First-principles data

PbZn3S4 (P-43m); PET-OMat-S (machine-learned potential); isotropic shear modulus μ (Hill approximation): 2.87 GPa; Hill Young's modulus E_H: 8.46 GPa; elastic constant C11: 70.82 GPa; elastic constant C12: 47.13 GPa; elastic constant C44: 0.45 GPa; Poisson's ratio ν_H in the Hill approximation: 0.474
Pd5Ni (P4/mmm); AM05; average volume per atom: 13.8 Å³ per atom
TlIn3H4Se4 (P1); r2SCAN+D3(BJ) (remark: doubtful: the result may have an error that comes from the set-up or the analysis); min. optical phonon freq. at Γ (imag. as negative): -60.29 cm⁻¹
NaCaP (F-43m); LDA; ΔE_f: -0.89 eV atom⁻¹